First-principles data

r2SCAN with spin–orbit coupling run on CsCuF4 (I4/mcm), holes (remark: The holes are so heavy that they may hop rather than move in bands, which the calculation assumes) finished: max. power factor/τ (T = 300 K) = 3.4 ×10¹⁰ W/(m K² s), max. power factor/τ (T = 600 K) = 3.0 ×10¹⁰ W/(m K² s), max. power factor/τ (T = 900 K) = 2.5 ×10¹⁰ W/(m K² s)
DFT (r2SCAN) run on Ca3Al2Ge2 (Immm) finished: intraband plasma frequency Ωp = 2.6 eV, Fermi-surface rms of the electron group velocity = 0.52 ×10⁶ m/s, electronic density of states N(EF) for both spin directions = 0.24 per eV per atom, electron–phonon mass-enhancement parameter λ = 0.28, λtr = 0.30, phonon energy ħω where cumulative λtr(ω) reaches λtr/2 = 17 meV
DFT-PBEsol run on ZnEu (Pm-3m, cubic) finished: ρ(300 K) = 23 micro-ohm cm
DFT (r2SCAN) run on CuLi2Sb (F-43m, cubic), T = 300 K finished: phonon frequency below which 50% of the heat is carried = 65 cm-1, phonon frequency below which 90% of the heat is carried = 98 cm-1
DFT (r2SCAN) run on TmPS (Pnma, orthorhombic) finished: rms displacement u_rms of S along [100] at T = 298 K = 0.071 Å, √⟨u_b²⟩ of S at 298 K = 0.070 Å, rms vibrational amplitude of sulfur in the c direction at 298 K = 0.076 Å
r2SCAN+rVV10 run on ZnCd3Se4 (P-43m, cubic) finished: root-mean-square displacement of Cd along one axis at 298 K = 0.143 Å, root-mean-square displacement of Zn along one axis at 298 K = 0.133 Å, root-mean-square displacement of Se along one axis at 298 K = 0.123 Å
DFT (r2SCAN) run on Zn2GeSe4 (I-42m), at 600 K finished: median mean free path of heat-carrying phonons = 39 nm, median vg of heat-carrying phonons = 2.1 km/s, median τ of heat-carrying phonons = 18 ps
DFT (r2SCAN) run on BaSn3O4 (P-62c) finished: maximum phonon frequency = 636 cm-1, maximum longitudinal phonon frequency at the Gamma point = 633 cm-1, average phonon frequency = 251 cm-1, equivalent Debye temperature for the first phonon frequency moment = 481 K, widest phononic band gap = 45 cm-1, vibrational energy at 0 K = 46.7 meV/atom
r2SCAN+rVV10 run on Ge2S3 (Pnma, orthorhombic) finished: energy above the convex hull = 83 meV/atom, E_coh = 3.75 eV atom⁻¹, crystal density = 3.87 g/cc
r2SCAN+rVV10 run on 1T-hafnium ditelluride (P-3m1, trigonal) finished: average linear thermal expansion coefficient at 1000 K = 13.8 ppm/°C
r2SCAN with spin–orbit coupling run on Ga7Cs (R-3m, rhombohedral), electron carriers (remark: The undoped crystal's own electrons and holes change the coefficient by 10 μV/K or more up to 10²¹ per cm³ at 300 K, up to 10²¹ at 600 K and up to 10²¹ at 900 K, and the second set's often at heavier doping and lower temperature too. Those values hang on the overlap, and on giving electrons and holes the same relaxation time. r2SCAN can close a real gap. HSE06 gives these bands no gap) finished: thermoelectric power at 900 K and a carrier density of 1e+18 cm⁻³ = -49 μV K⁻¹, thermoelectric power at 900 K and a carrier density of 1e+19 cm⁻³ = -49 μV K⁻¹, thermoelectric power at 900 K and a carrier density of 1e+20 cm⁻³ = -49 μV K⁻¹, thermoelectric power at 900 K and a carrier density of 1e+21 cm⁻³ = -41 μV K⁻¹
r2SCAN with spin–orbit coupling run on ZrAg4Se4 (I-42m, tetragonal) finished: intrinsic conductivity per unit relaxation time (σ/τ) at T = 900 K = 0.0020 ×10¹⁸ per Ω m s